{"formula": "Co-decorated Σ3(111)/[1-10] coherent twin GB in fcc-Cu", "case": "substitutional at Cu site, 1.51 solute atoms/nm²", "xc": "DFT (PBEsol)", "remark": "the solute's site lies off the boundary plane", "μ(Co solute) [μ_B]": 1.18}
{"formula": "substitutional Co on Al sites at the Σ3 (111)[1-10] STGB in CsCl-structured RuAl", "case": "1.62 solute atoms/nm²", "xc": "DFT (PBEsol)", "μ(Co solute) [μ_B]": 1.39}
{"formula": "Co-doped (10-13)[1-210] symmetric tilt grain boundary in hcp Ru", "case": "substitutional at Ru site, 2.25 solute atoms/nm²", "xc": "r2SCAN meta-GGA", "remark": "the functionals differ on the solute's moment", "μ(Co solute) [μ_B]": 1.64}